Simulation summary

Task: estimate the LAK on r2SCAN geometries result for an O atom (bonded to 1 In, 1 Ga and 1 Zn; 3.07 Å from the defect) at an O vacancy holding one H (charge -1; as H on metal; the missing O was bonded to 1 In and 3 Zn; nearest metals In at 1.4 Å, Zn at 2.2 Å, Zn at 2.4 Å, Zn at 3.0 Å and In at 3.2 Å) in amorphous InGaZnO4 (a-InGaZnO4) (remark: such values missed their lab check; a learned potential made the glass; metals trap two of the electrons, and in HSE06 such forms are almost never as stable as charge +1; includes a lasting rearrangement of the glass).
Answer: ¹⁷O QCC (C_Q) 5.69 MHz